Computed values

Crystal; Space group; Functional; E_f [eV per atom]
Ag2Au9Zn4; #164; r2SCAN; -0.1
LaMgPd2Ge2; #164; r2SCAN; -0.8